First-principles data

- AgGaSn (Imm2, orthorhombic): r2SCAN average Bader volume of Ag 19.3 Å^3, average Bader volume of Ga 19.3 Å^3, average Bader volume of Sn 26.6 Å^3
- MnH₂CPO₆ (C2/m, monoclinic): r2SCAN+U average Bader volume of Mn 10.3 Å^3, average Bader volume of H 1.5 Å^3, average Bader volume of C 4.9 Å^3, average Bader volume of P 2.8 Å^3, average Bader volume of O 15.7 Å^3
- Pd₃Zn₂Zr₂ (C2/m, monoclinic): r2SCAN average Bader volume of Zr 14.5 Å^3, average Bader volume of Pd 20.0 Å^3, average Bader volume of Zn 15.0 Å^3
- AgCu₄F₇ (Imm2, orthorhombic): r2SCAN+U average Bader volume of Ag 20.4 Å^3, average Bader volume of Cu 10.3 Å^3, average Bader volume of F 12.4 Å^3